First-principles data

crystal & symmetry & system & theory & a-axis lattice constant [angstrom] & lattice constant c [angstrom] & ⟨d⟩ from the doped site to its 6 NNs [angstrom] & relative change in volume per atom [%] \\
\hline
MgZnAl4O8 & I-4m2 & Si substituting for Al, 1 in 8 & PBE & 5.806 & 8.203 & 1.844 & 1.357 \\